Calculated properties

## tetragonal CuLaSi3 in I4mm, no. 107
HSE12s results
remark: without LO-TO splitting
top zone-centre optical mode: 367 cm⁻¹

## monoclinic Cu2GaInO4 in C2/m, no. 12
LDA results
cell volume per atom: 12 Å^3/atom

## B3 BeTe, +2.4% biaxial strain in the (110) plane, other dimensions held
HSE06 results
calculated Eg: 2.7 eV
experiment: unstrained BeTe (F-43m): band gap = 2.8 eV (indirect)

## monoclinic AgBaBrI2 in C2, no. 5
r2SCAN results
a-axis lattice constant: 14.93 Å
lattice parameter b: 10.81 Å
length of lattice vector c: 4.883 Å
crystallographic density Dx: 4.882 g/cm³
average nearest-neighbor distance: 2.888 Å
β angle of the conventional unit cell: 90.61 degrees